Simulation summary

Formula	Symmetry	System	Functional	Remark	Result
NbPd	C2/m	(100) slab, 9.1 Å film	GGA-PBEsol	-	E_vac − EF 4.5 eV
ordered ScTe0.5Se0.5	P4/mmm	-	PET-OMat-S (machine-learned potential)	-	atomic volume 23 A^3/atom
Rb2Cs2Au8AsP3	C222	-	HSE	-	median energy of optical excitations 3.372 eV
TiPd8	I4/mmm	-	HSE	doubtful: it includes the strain energy of another functional's geometry	formation enthalpy -0.4 eV per atom
BeZnTe2	Pna2_1	-	GGA-PBEsol	-	lowest optical phonon frequency at Γ (imaginary shown as negative) 49.90 cm-1
Sr3Pd7Al2	C2/m	neutral Al-on-Sr antisite (16-fold site), 36-atom cell	HSE	-	electronic DOS in a window of about ±0.4 eV centered on the Fermi energy 0.315 states/eV per atom
LuScTaNbO8	P2	-	B3LYP	-	calculated electronic band gap 5.6 eV
LiCa2RuO6	P2_1/c	neutral Ca vacancy, 40-atom cell	DFT-LDA	-	electronic DOS in a window of about ±0.4 eV centered on the Fermi energy 0.457 states/eV per atom; M_tot per cell 0.004 μB; maximum local spin moment 0.002 μB
Sc9Al3O2	P-3m1	-	GGA-PBEsol	-	bulk elastic modulus 92 GPa
IrIn2O6	Pnnm	-	r2SCAN+D3(BJ)-ATM	-	atomic volume 13 A^3/atom
Cs4RuO4	I4/m	(001) slab, 8.8 Å film	HSE	not the ground state	specific surface energy 0.2 J/m²
CdHg4S2Se3	Imm2	(010) slab, 8.5 Å film	r²SCAN	-	average nearest-neighbor distance ⟨dNN⟩ 2.549 angstrom; extent of the slab's atomic coordinates along the surface normal 7.127 angstrom; minimum interatomic distance 2.474 angstrom
Co3Ni	I4/mmm	(100) slab, 5.2 Å film	HSE	-	net magnetization 1.7 μB per atom
Ti2CoZn	P4/mmm	(110) surface, 4.2 Å film	r2SCAN+rVV10	-	electronic DOS in a window of about ±0.2 eV centered on the Fermi energy 1.145 states/eV per atom
ordered PdIn0.5Ga0.5	P6_3/mmc	-	GGA-PBEsol	-	lowest optical phonon frequency at Γ (imaginary shown as negative) 70.04 cm-1
SrRhAs	P2_13	-	r²SCAN	-	lattice constant a 6.528 angstrom; mass density 6.338 g/cm^3; average nearest-neighbor distance ⟨dNN⟩ 2.659 angstrom; minimum interatomic distance 2.364 angstrom
Sc3In3Al2N8	C2	-	AM05	-	calculated widest DOS gap near the Fermi level EF 1.942 eV; calculated ε(lowest unoccupied) − ε(highest occupied) 1.942 eV
ordered W0.125Mo0.875	R-3m	Mn dopant on a Mo site (site 1 of 3), 1 in 28	r²SCAN	-	electronic DOS in a window of about ±0.4 eV centered on the Fermi energy 0.575 states/eV per atom; electron spin polarization in an energy window around EF 6.65 %; M_tot per cell 3.413 μB; maximum local spin moment 3.500 μB
Mg4WTe3O16	C2	-	BEEF-vdW	doubtful: it includes the strain energy of another functional's geometry	alloy formation enthalpy from the P2/c parent compounds MgWO4 and MgTeO4 -2.883 meV atom⁻¹
Ru2Co4NiPtAl8	I4/mmm	-	PET-OMat-S (machine-learned potential)	-	bulk elastic modulus 178 GPa
Ca9Ag18Cd2Ga16	Cm	middle pair	r2SCAN+SOC	-	electronic DOS in a window of about ±0.4 eV centered on the Fermi energy 0.465 states/eV per atom
BaPtSn3	I4mm	neutral Pt-on-Sn antisite (9-fold site), 25-atom cell	rev-vdW-DF2	-	electronic DOS in a window of about ±0.4 eV centered on the Fermi energy 0.392 states/eV per atom
Fe3Si4	C2/m	(010) slab, 9.0 Å film	r2SCAN+rVV10	-	specific surface energy 2.1 J/m²
Ba4As2Se	Fd-3m	-	HSE	-	formation enthalpy -1.5 eV per atom